First-principles data

LDA predicts that CoNiAu2Sn8 (space group I4/mmm) has a volume per atom of 21 Å³ per atom.
r2SCAN predicts that BaGa4O7 (space group C2/c) has an a-axis lattice constant of 13.66 Å, a cell parameter along the b axis of 9.410 Å, a cell length c of 5.786 Å and a conventional unit-cell parameter β of 104.6 degrees.